At the DFT (r2SCAN) level, RbNb<sub>3</sub>O<sub>8</sub> (P2<sub>1</sub>/m) (temperature: 300) shows a lattice thermal conductivity in its best direction at 300 K by the Boltzmann equation in r2SCAN of 1.80 W/(m K), a mean lattice thermal conductivity with one isotope of each element at 300 K by the Boltzmann equation in r2SCAN of 1.25 W/(m K), a share of the heat-carrying phonons' scattering that is by four-phonon collisions at 300 K by the Boltzmann equation in r2SCAN of 13.7 %, a free path beyond which half of the heat is carried at 300 K by the Boltzmann equation in r2SCAN of 4.6 nm, a lattice thermal conductivity along a at 300 K by the Boltzmann equation in r2SCAN of 0.58 W/(m K) and a lattice thermal conductivity along b at 300 K by the Boltzmann equation in r2SCAN of 1.35 W/(m K).
At the DFT (r2SCAN) level, Tl2LuSc5Te10 (C2/m) shows a lattice thermal conductivity in its best direction at 300 K by the Boltzmann equation in r2SCAN of 0.63 W/(m K).
At the r²SCAN+rVV10 level, Cd<sub>4</sub>Te<sub>3</sub>S (Pmm2) shows a lattice thermal conductivity in its best direction at 300 K by the Boltzmann equation in r2SCAN of 3.64 W/(m K).
At the DFT (r2SCAN) level, MgNb6O16 (P1) (temperature: 300) shows a lattice thermal conductivity in its best direction at 300 K by the Boltzmann equation in r2SCAN of 2.55 W/(m K), a mean lattice thermal conductivity with one isotope of each element at 300 K by the Boltzmann equation in r2SCAN of 2.04 W/(m K), a share of the heat-carrying phonons' scattering that is by four-phonon collisions at 300 K by the Boltzmann equation in r2SCAN of 10.5 %, a free path beyond which half of the heat is carried at 300 K by the Boltzmann equation in r2SCAN of 12.4 nm, a lattice thermal conductivity along a at 300 K by the Boltzmann equation in r2SCAN of 2.10 W/(m K) and a lattice thermal conductivity along b at 300 K by the Boltzmann equation in r2SCAN of 1.94 W/(m K).
At the DFT (r2SCAN) level, CaMgSn<sub>2</sub>O<sub>6</sub> (R3) (temperature: 300) shows a lattice thermal conductivity in its best direction at 300 K by the Boltzmann equation in r2SCAN of 9.99 W/(m K), a mean lattice thermal conductivity with one isotope of each element at 300 K by the Boltzmann equation in r2SCAN of 9.27 W/(m K), a share of the heat-carrying phonons' scattering that is by four-phonon collisions at 300 K by the Boltzmann equation in r2SCAN of 3.5 %, a free path beyond which half of the heat is carried at 300 K by the Boltzmann equation in r2SCAN of 71.2 nm, a lattice thermal conductivity along a at 300 K by the Boltzmann equation in r2SCAN of 9.99 W/(m K) and a lattice thermal conductivity along b at 300 K by the Boltzmann equation in r2SCAN of 9.99 W/(m K).
At the DFT (r2SCAN) level, HZO (HfZrO<sub>4</sub>) (P-4m2) shows a lattice thermal conductivity in its best direction at 300 K by the Boltzmann equation in r2SCAN of 3.90 W/(m K).
According to r²SCAN+rVV10, RuBe<sub>3</sub>AlB (R3m) (temperature: 300, grain: 20) has a lattice thermal conductivity in its best direction at 300 K by the Boltzmann equation in r2SCAN of 32.72 W/(m K), a mean lattice thermal conductivity with one isotope of each element at 300 K by the Boltzmann equation in r2SCAN of 32.39 W/(m K), a share of the heat-carrying phonons' scattering that is by four-phonon collisions at 300 K by the Boltzmann equation in r2SCAN of 2.2 %, a free path beyond which half of the heat is carried at 300 K by the Boltzmann equation in r2SCAN of 71.1 nm, a lattice thermal conductivity along a at 300 K by the Boltzmann equation in r2SCAN of 28.14 W/(m K) and a lattice thermal conductivity along b at 300 K by the Boltzmann equation in r2SCAN of 28.14 W/(m K).
According to DFT (r2SCAN), schafarzikite-type MgSb<sub>2</sub>O<sub>4</sub> (temperature: 300) has a lattice thermal conductivity in its best direction at 300 K by the Boltzmann equation in r2SCAN of 6.05 W/(m K), a mean lattice thermal conductivity with one isotope of each element at 300 K by the Boltzmann equation in r2SCAN of 4.38 W/(m K), a share of the heat-carrying phonons' scattering that is by four-phonon collisions at 300 K by the Boltzmann equation in r2SCAN of 16.0 %, a free path beyond which half of the heat is carried at 300 K by the Boltzmann equation in r2SCAN of 26.8 nm, a lattice thermal conductivity along a at 300 K by the Boltzmann equation in r2SCAN of 3.43 W/(m K) and a lattice thermal conductivity along b at 300 K by the Boltzmann equation in r2SCAN of 3.43 W/(m K).
At the DFT (r2SCAN) level, Ta<sub>9</sub>Os<sub>8</sub>AuSn<sub>3</sub>Sb<sub>6</sub> (P31m) (temperature: 300) shows a lattice thermal conductivity in its best direction at 300 K by the Boltzmann equation in r2SCAN of 13.69 W/(m K), a mean lattice thermal conductivity with one isotope of each element at 300 K by the Boltzmann equation in r2SCAN of 13.60 W/(m K), a share of the heat-carrying phonons' scattering that is by four-phonon collisions at 300 K by the Boltzmann equation in r2SCAN of 2.4 %, a free path beyond which half of the heat is carried at 300 K by the Boltzmann equation in r2SCAN of 99.2 nm, a lattice thermal conductivity along a at 300 K by the Boltzmann equation in r2SCAN of 13.40 W/(m K) and a lattice thermal conductivity along b at 300 K by the Boltzmann equation in r2SCAN of 13.40 W/(m K).
At the DFT (r2SCAN) level, Li2BeSiS4 (P-42c) (temperature: 300) shows a lattice thermal conductivity in its best direction at 300 K by the Boltzmann equation in r2SCAN of 15.71 W/(m K), a mean lattice thermal conductivity with one isotope of each element at 300 K by the Boltzmann equation in r2SCAN of 15.77 W/(m K), a share of the heat-carrying phonons' scattering that is by four-phonon collisions at 300 K by the Boltzmann equation in r2SCAN of 7.9 %, a free path beyond which half of the heat is carried at 300 K by the Boltzmann equation in r2SCAN of 95.7 nm, a lattice thermal conductivity along a at 300 K by the Boltzmann equation in r2SCAN of 15.39 W/(m K) and a lattice thermal conductivity along b at 300 K by the Boltzmann equation in r2SCAN of 15.39 W/(m K).
At the r²SCAN+rVV10 level, NaAlAs4 (Pnma) (temperature: 300) shows a lattice thermal conductivity in its best direction at 300 K by the Boltzmann equation in r2SCAN of 3.86 W/(m K), a mean lattice thermal conductivity with one isotope of each element at 300 K by the Boltzmann equation in r2SCAN of 1.84 W/(m K), a share of the heat-carrying phonons' scattering that is by four-phonon collisions at 300 K by the Boltzmann equation in r2SCAN of 18.5 %, a free path beyond which half of the heat is carried at 300 K by the Boltzmann equation in r2SCAN of 9.7 nm, a lattice thermal conductivity along a at 300 K by the Boltzmann equation in r2SCAN of 0.78 W/(m K) and a lattice thermal conductivity along b at 300 K by the Boltzmann equation in r2SCAN of 3.86 W/(m K).
At the DFT (r2SCAN) level, Pb4ZrTi3O12 (I4mm) shows a lattice thermal conductivity in its best direction at 300 K by the Boltzmann equation in r2SCAN of 2.37 W/(m K).
According to r²SCAN+rVV10, Ba<sub>4</sub>GeSb<sub>4</sub> (P-43n) (temperature: 300) has a lattice thermal conductivity in its best direction at 300 K by the Boltzmann equation in r2SCAN of 1.29 W/(m K), a mean lattice thermal conductivity with one isotope of each element at 300 K by the Boltzmann equation in r2SCAN of 1.30 W/(m K), a share of the heat-carrying phonons' scattering that is by four-phonon collisions at 300 K by the Boltzmann equation in r2SCAN of 3.6 %, a free path beyond which half of the heat is carried at 300 K by the Boltzmann equation in r2SCAN of 32.8 nm, a lattice thermal conductivity along a at 300 K by the Boltzmann equation in r2SCAN of 1.29 W/(m K) and a lattice thermal conductivity along b at 300 K by the Boltzmann equation in r2SCAN of 1.29 W/(m K).
According to r²SCAN+rVV10, PbCdSiS<sub>4</sub> (P2<sub>1</sub>2<sub>1</sub>2<sub>1</sub>) has a lattice thermal conductivity in its best direction at 300 K by the Boltzmann equation in r2SCAN of 0.55 W/(m K).
According to DFT (r2SCAN), Rb2CdZn2GeTe6 (P212121) has a lattice thermal conductivity in its best direction at 300 K by the Boltzmann equation in r2SCAN of 0.68 W/(m K).
According to r²SCAN+rVV10, In<sub>2</sub>AsP (P3m1) (temperature: 300) has a lattice thermal conductivity in its best direction at 300 K by the Boltzmann equation in r2SCAN of 33.44 W/(m K), a mean lattice thermal conductivity with one isotope of each element at 300 K by the Boltzmann equation in r2SCAN of 33.50 W/(m K), a share of the heat-carrying phonons' scattering that is by four-phonon collisions at 300 K by the Boltzmann equation in r2SCAN of 32.0 %, a free path beyond which half of the heat is carried at 300 K by the Boltzmann equation in r2SCAN of 795.7 nm, a lattice thermal conductivity along a at 300 K by the Boltzmann equation in r2SCAN of 33.44 W/(m K) and a lattice thermal conductivity along b at 300 K by the Boltzmann equation in r2SCAN of 33.44 W/(m K).
According to DFT (r2SCAN), Cu<sub>3</sub>HgZn<sub>2</sub>GaSiTe<sub>8</sub> (P222) has a lattice thermal conductivity in its best direction at 300 K by the Boltzmann equation in r2SCAN of 3.07 W/(m K), a mean lattice thermal conductivity with one isotope of each element at 300 K by the Boltzmann equation in r2SCAN of 2.98 W/(m K), a share of the heat-carrying phonons' scattering that is by four-phonon collisions at 300 K by the Boltzmann equation in r2SCAN of 16.2 %, a free path beyond which half of the heat is carried at 300 K by the Boltzmann equation in r2SCAN of 85.1 nm, a lattice thermal conductivity along a at 300 K by the Boltzmann equation in r2SCAN of 3.07 W/(m K) and a lattice thermal conductivity along b at 300 K by the Boltzmann equation in r2SCAN of 3.06 W/(m K).
According to DFT (r2SCAN), Li<sub>2</sub>Be<sub>2</sub>AsP (P4/nmm) (temperature: 300) has a lattice thermal conductivity in its best direction at 300 K by the Boltzmann equation in r2SCAN of 9.12 W/(m K), a mean lattice thermal conductivity with one isotope of each element at 300 K by the Boltzmann equation in r2SCAN of 6.95 W/(m K), a share of the heat-carrying phonons' scattering that is by four-phonon collisions at 300 K by the Boltzmann equation in r2SCAN of 9.9 %, a free path beyond which half of the heat is carried at 300 K by the Boltzmann equation in r2SCAN of 14.1 nm, a lattice thermal conductivity along a at 300 K by the Boltzmann equation in r2SCAN of 9.12 W/(m K) and a lattice thermal conductivity along b at 300 K by the Boltzmann equation in r2SCAN of 9.12 W/(m K).
According to r²SCAN+rVV10, the cesium rubidium hafnium oxide CsRbHfO3 (Pnma, orthorhombic) (temperature: 300) has a lattice thermal conductivity in its best direction at 300 K by the Boltzmann equation in r2SCAN of 2.30 W/(m K), a mean lattice thermal conductivity with one isotope of each element at 300 K by the Boltzmann equation in r2SCAN of 1.56 W/(m K), a share of the heat-carrying phonons' scattering that is by four-phonon collisions at 300 K by the Boltzmann equation in r2SCAN of 12.8 %, a free path beyond which half of the heat is carried at 300 K by the Boltzmann equation in r2SCAN of 5.0 nm, a lattice thermal conductivity along a at 300 K by the Boltzmann equation in r2SCAN of 1.15 W/(m K) and a lattice thermal conductivity along b at 300 K by the Boltzmann equation in r2SCAN of 2.30 W/(m K).
According to r²SCAN+rVV10, WBSe<sub>3</sub> (P3m1) (temperature: 300) has a lattice thermal conductivity in its best direction at 300 K by the Boltzmann equation in r2SCAN of 75.84 W/(m K), a mean lattice thermal conductivity with one isotope of each element at 300 K by the Boltzmann equation in r2SCAN of 74.27 W/(m K), a share of the heat-carrying phonons' scattering that is by four-phonon collisions at 300 K by the Boltzmann equation in r2SCAN of 2.8 %, a free path beyond which half of the heat is carried at 300 K by the Boltzmann equation in r2SCAN of 158.2 nm, a lattice thermal conductivity along a at 300 K by the Boltzmann equation in r2SCAN of 75.84 W/(m K) and a lattice thermal conductivity along b at 300 K by the Boltzmann equation in r2SCAN of 75.84 W/(m K).
At the DFT (r2SCAN) level, Ca2MgSiTe (P4/nmm, tetragonal) (temperature: 300) shows a lattice thermal conductivity in its best direction at 300 K by the Boltzmann equation in r2SCAN of 4.42 W/(m K), a mean lattice thermal conductivity with one isotope of each element at 300 K by the Boltzmann equation in r2SCAN of 3.69 W/(m K), a share of the heat-carrying phonons' scattering that is by four-phonon collisions at 300 K by the Boltzmann equation in r2SCAN of 9.5 %, a free path beyond which half of the heat is carried at 300 K by the Boltzmann equation in r2SCAN of 18.5 nm, a lattice thermal conductivity along a at 300 K by the Boltzmann equation in r2SCAN of 4.42 W/(m K) and a lattice thermal conductivity along b at 300 K by the Boltzmann equation in r2SCAN of 4.42 W/(m K).
According to DFT (r2SCAN), LaSiAs<sub>2</sub>P (P2<sub>1</sub>) (temperature: 300) has a lattice thermal conductivity in its best direction at 300 K by the Boltzmann equation in r2SCAN of 6.81 W/(m K), a mean lattice thermal conductivity with one isotope of each element at 300 K by the Boltzmann equation in r2SCAN of 4.62 W/(m K), a share of the heat-carrying phonons' scattering that is by four-phonon collisions at 300 K by the Boltzmann equation in r2SCAN of 5.8 %, a free path beyond which half of the heat is carried at 300 K by the Boltzmann equation in r2SCAN of 33.4 nm, a lattice thermal conductivity along a at 300 K by the Boltzmann equation in r2SCAN of 4.26 W/(m K) and a lattice thermal conductivity along b at 300 K by the Boltzmann equation in r2SCAN of 6.81 W/(m K).
At the DFT (r2SCAN) level, yttrium metaborate (YB<sub>3</sub>O<sub>6</sub>) (R3) (temperature: 300) shows a lattice thermal conductivity in its best direction at 300 K by the Boltzmann equation in r2SCAN of 8.68 W/(m K), a mean lattice thermal conductivity with one isotope of each element at 300 K by the Boltzmann equation in r2SCAN of 8.42 W/(m K), a share of the heat-carrying phonons' scattering that is by four-phonon collisions at 300 K by the Boltzmann equation in r2SCAN of 6.0 %, a free path beyond which half of the heat is carried at 300 K by the Boltzmann equation in r2SCAN of 19.9 nm, a lattice thermal conductivity along a at 300 K by the Boltzmann equation in r2SCAN of 8.12 W/(m K) and a lattice thermal conductivity along b at 300 K by the Boltzmann equation in r2SCAN of 8.12 W/(m K).
At the DFT (r2SCAN) level, BeGa2O4 (I-42d) (temperature: 300) shows a lattice thermal conductivity in its best direction at 300 K by the Boltzmann equation in r2SCAN of 25.58 W/(m K), a mean lattice thermal conductivity with one isotope of each element at 300 K by the Boltzmann equation in r2SCAN of 24.94 W/(m K), a share of the heat-carrying phonons' scattering that is by four-phonon collisions at 300 K by the Boltzmann equation in r2SCAN of 3.3 %, a free path beyond which half of the heat is carried at 300 K by the Boltzmann equation in r2SCAN of 92.3 nm, a lattice thermal conductivity along a at 300 K by the Boltzmann equation in r2SCAN of 23.95 W/(m K) and a lattice thermal conductivity along b at 300 K by the Boltzmann equation in r2SCAN of 23.95 W/(m K).
At the DFT (r2SCAN) level, CsMgH<sub>3</sub> (P6<sub>3</sub>/mmc) shows a lattice thermal conductivity in its best direction at 300 K by the Boltzmann equation in r2SCAN of 3.16 W/(m K).
At the DFT (r2SCAN) level, HgAs<sub>2</sub> (P4<sub>3</sub>2<sub>1</sub>2) shows a lattice thermal conductivity in its best direction at 300 K by the Boltzmann equation in r2SCAN of 1.39 W/(m K).
At the DFT (r2SCAN) level, PdPt4S5 (Cccm) (temperature: 300) shows a lattice thermal conductivity in its best direction at 300 K by the Boltzmann equation in r2SCAN of 45.18 W/(m K), a mean lattice thermal conductivity with one isotope of each element at 300 K by the Boltzmann equation in r2SCAN of 42.47 W/(m K), a share of the heat-carrying phonons' scattering that is by four-phonon collisions at 300 K by the Boltzmann equation in r2SCAN of 10.0 %, a free path beyond which half of the heat is carried at 300 K by the Boltzmann equation in r2SCAN of 176.8 nm, a lattice thermal conductivity along a at 300 K by the Boltzmann equation in r2SCAN of 45.18 W/(m K) and a lattice thermal conductivity along b at 300 K by the Boltzmann equation in r2SCAN of 32.07 W/(m K).
According to DFT (r2SCAN), ZrSn2O6 (P42/mnm) (temperature: 300) has a lattice thermal conductivity in its best direction at 300 K by the Boltzmann equation in r2SCAN of 29.55 W/(m K), a mean lattice thermal conductivity with one isotope of each element at 300 K by the Boltzmann equation in r2SCAN of 25.96 W/(m K), a share of the heat-carrying phonons' scattering that is by four-phonon collisions at 300 K by the Boltzmann equation in r2SCAN of 3.8 %, a free path beyond which half of the heat is carried at 300 K by the Boltzmann equation in r2SCAN of 79.5 nm, a lattice thermal conductivity along a at 300 K by the Boltzmann equation in r2SCAN of 22.71 W/(m K) and a lattice thermal conductivity along b at 300 K by the Boltzmann equation in r2SCAN of 22.71 W/(m K).
At the r²SCAN+rVV10 level, TlAgMn<sub>3</sub>Te<sub>4</sub> (Ima2) (temperature: 300) (remark: without scattering by spins) shows a lattice thermal conductivity in its best direction at 300 K by the Boltzmann equation in r2SCAN of 0.38 W/(m K), a mean lattice thermal conductivity with one isotope of each element at 300 K by the Boltzmann equation in r2SCAN of 0.30 W/(m K), a lattice thermal conductivity along a at 300 K by the Boltzmann equation in r2SCAN of 0.18 W/(m K), a lattice thermal conductivity along b at 300 K by the Boltzmann equation in r2SCAN of 0.34 W/(m K) and a lattice thermal conductivity along c at 300 K by the Boltzmann equation in r2SCAN of 0.38 W/(m K).
According to DFT (r2SCAN), zinc-blende magnesia (temperature: 300) has a lattice thermal conductivity in its best direction at 300 K by the Boltzmann equation in r2SCAN of 126.69 W/(m K), a mean lattice thermal conductivity with one isotope of each element at 300 K by the Boltzmann equation in r2SCAN of 143.08 W/(m K), a share of the heat-carrying phonons' scattering that is by four-phonon collisions at 300 K by the Boltzmann equation in r2SCAN of 4.0 %, a free path beyond which half of the heat is carried at 300 K by the Boltzmann equation in r2SCAN of 65.7 nm, a lattice thermal conductivity along a at 300 K by the Boltzmann equation in r2SCAN of 126.69 W/(m K) and a lattice thermal conductivity along b at 300 K by the Boltzmann equation in r2SCAN of 126.69 W/(m K). As measured, MgO (Fm-3m) has a thermal conductivity of 37.7 W/(m K) (298 K).
According to DFT (r2SCAN), Cs<sub>2</sub>InAlSe<sub>4</sub> (C2/c) (temperature: 300) has a lattice thermal conductivity in its best direction at 300 K by the Boltzmann equation in r2SCAN of 0.58 W/(m K), a mean lattice thermal conductivity with one isotope of each element at 300 K by the Boltzmann equation in r2SCAN of 0.49 W/(m K), a share of the heat-carrying phonons' scattering that is by four-phonon collisions at 300 K by the Boltzmann equation in r2SCAN of 15.8 %, a free path beyond which half of the heat is carried at 300 K by the Boltzmann equation in r2SCAN of 23.2 nm, a lattice thermal conductivity along a at 300 K by the Boltzmann equation in r2SCAN of 0.58 W/(m K) and a lattice thermal conductivity along b at 300 K by the Boltzmann equation in r2SCAN of 0.57 W/(m K).
At the r²SCAN+rVV10 level, Pt<sub>2</sub>Se<sub>3</sub>S (P-3m1) (temperature: 300) shows a lattice thermal conductivity in its best direction at 300 K by the Boltzmann equation in r2SCAN of 64.93 W/(m K), a mean lattice thermal conductivity with one isotope of each element at 300 K by the Boltzmann equation in r2SCAN of 45.92 W/(m K), a share of the heat-carrying phonons' scattering that is by four-phonon collisions at 300 K by the Boltzmann equation in r2SCAN of 4.2 %, a free path beyond which half of the heat is carried at 300 K by the Boltzmann equation in r2SCAN of 129.0 nm, a lattice thermal conductivity along a at 300 K by the Boltzmann equation in r2SCAN of 64.93 W/(m K) and a lattice thermal conductivity along b at 300 K by the Boltzmann equation in r2SCAN of 64.93 W/(m K).